Computed values

At the r²SCAN level, SrCu$_{2}$BS$_{4}$ (#121) shows an ε$_{1}$ at 633 nm of 3.6 and an imaginary relative permittivity (2nk) at 633 nm of 1.7. At the r²SCAN+rVV10 level, Sr3SiH2 (Cmcm) shows a hole effective mass along the a axis of 0.58 mₑ, a hole mass along the b-axis of 2.1 mₑ and a c-axis hole mass m$_{h}$,c of 3.9 mₑ. According to r²SCAN+U shifted to the HSE06 gap, NaMoF$_{6}$ (#12) has a calculated absorption edge offset above E$_{g}$ of 0.08 eV, a photon energy at which the direct absorption coefficient reaches 10 μm⁻¹ of 5.66 eV, a linear absorption coefficient (direct transitions, 589 nm) of 0.00 per μm and an ideal solar cell efficiency η (thickness L = 0.5 μm, direct absorption) of 2.1 %. According to r²SCAN, Ni$_{9}$Ge$_{2}$Sb (#123) has an interband imaginary permittivity ε″ at 3 eV of 9.1 and an interband imaginary permittivity ε″ at 5 eV of 8.9. At the r²SCAN level, ZrRuGa$_{2}$ (#11) shows a DOS at the Fermi level of 0.55 per eV per atom. At the r²SCAN level, Ag$_{6}$Sn$_{5}$ (#15) shows a volume per atom of 22 Å³/atom. At the r²SCAN+U level, Ni$_{2}$CoO$_{2}$(BO$_{3}$) ludwigite shows an E$_{form}$ of -1.7 eV atom⁻¹. At the r²SCAN level, MgNiRh4Ga2 (P4/mmm) shows an interband imaginary permittivity ε″ at 3 eV of 14 and an interband imaginary permittivity ε″ at 5 eV of 5.1.